Simulation summary

When PtSrAs2O5 (Pnma) is calculated with r2SCAN meta-GGA, the volumetric mass density is 5.65 g/cc, the E_hull (compound itself excluded from the hull) is 56 meV atom⁻¹ and the cohesive energy per atom is 4.75 eV per atom.

When a MoCo2LiN4(101) slab (I-42m) is calculated with r2SCAN meta-GGA, the surface energy σ is 1.13 J/m².

We ran r2SCAN meta-GGA on Fe4Sb (I4/mmm) and found that its net spin moment is 2.21 μB per atom.

We ran r²SCAN+rVV10 on Nb2RuO7 (Pnna) and found that its maximum local moment m_max is 1.04 μB, its μ0M is 0.00 T and its energy advantage of parallel spin alignment over the best alternative arrangement is -24 meV per magnetic atom.